[r2SCAN ΔSCF] 2H-MoS2 [P63/mmc], O on S's site next to W on Mo's site, 2H polytype, at the measured lattice, charge 0, atom: W with 1 O at 2.05 Å and 5 S at 2.39 to 2.41 Å, part of the defect (remark: such values missed their lab check, which had only other elements): W 4f core-level binding energy shift relative to substitutional W on the Mo site in charge state 0 = 0.26 eV, initial-state W 4f binding-energy shift with respect to the W_Mo defect with charge 0 = 0.26 eV, final-state relaxation contribution to the W 4f BE shift (reference: W on the Mo sublattice at charge 0) = 0.00 eV
[PBEsol ΔSCF on r2SCAN geometries] W(110)/a-HfO2/W(110) MIM structure with 6.2 added oxygen atoms per nm², W atom (bonded to 3 O at 2.06 to 2.26 Å and 5 W at 2.69 to 3.20 Å; bonded to the added O; in the electrode's outer plane) at interstitial O (1.4 Å outside the electrode's outer plane) in a stack (remark: atoms' shifts narrowly missed their lab check; one small model of the interface; the stack has a lower, rebuilt form): XPS binding-energy shift of W 4f from the same atom's defect-free value = 0.35 eV, ΔEB^initial(W 4f) vs. the same atom without the defect = 0.38 eV, final-state contribution to the W 4f core-level shift relative to the same atom without the defect = -0.03 eV
[LAK ΔSCF on r2SCAN geometries] W(110)/a-SiO2/W(110) MIM structure with 1.8 added oxygen atoms per nm², W atom (bonded to 1 O at 2.16 Å, 1 Si at 2.61 Å and 8 W at 2.65 to 3.25 Å; 2.0 Å from the defect's centre; in the electrode's outer plane) at an O vacancy (1.7 Å into the amorphous SiO2 from the electrode's outer plane) in a stack (remark: atoms' shifts narrowly missed their lab check; one small model of the interface; the stack has a lower, rebuilt form): XPS binding-energy shift of W 4f from the same atom's defect-free value = -0.28 eV
[PBEsol ΔSCF on r2SCAN geometries] bixbyite In2O3, tungsten-for-indium substitution next to an aluminum-for-indium substitution (W(In)–Al(In)), charge +3, on the In site with 6 O at 2.13 to 2.23 Å, atom: W with 6 O at 1.85 to 2.11 Å, part of the defect (remark: such values missed their lab check, which had only other elements): W 4f core-level binding energy shift relative to substitutional W on the In site in charge state +3 = -0.12 eV
[PBEsol ΔSCF on r2SCAN geometries] 2H-WSe2 [P63/mmc], N on Se's site next to Ta on W's site, 2H polytype, at the measured lattice, charge 0, atom: W with 1 N at 2.00 Å and 5 Se at 2.53 to 2.56 Å, 2.0 Å from the defect (remark: such values missed their lab check, which had only other elements): EB(W 4f) − EB(W 4f, perfect crystal) = 0.00 eV
[PBEsol ΔSCF on HSE06+D3(BJ) geometries] amorphous HfO2 on single-layer WSe2, W atom (bonded to 5 Se at 2.47 to 2.55 Å; 2.6 Å from the defect's centre; 3.0 Å into the monolayer WSe2 from the other interface) at a Se vacancy (charge -2; 1.6 Å into the monolayer WSe2 from the interface) in a stack (remark: atoms' shifts narrowly missed their lab check; one small model of the interface): XPS binding-energy shift of W 4f from the same atom's defect-free value = -1.23 eV, ΔEB^initial(W 4f) vs. the same atom without the defect = -1.18 eV, final-state contribution to the W 4f core-level shift relative to the same atom without the defect = -0.05 eV